AgCuHgGeSe₄ (space group I4̄), (100)-plane biaxial strain: -0.5% by PET-MAD-S 1.6+D3(BJ) (machine-learned potential) -> lowest optical phonon at the zone centre (negative if imaginary) 19.53 cm⁻¹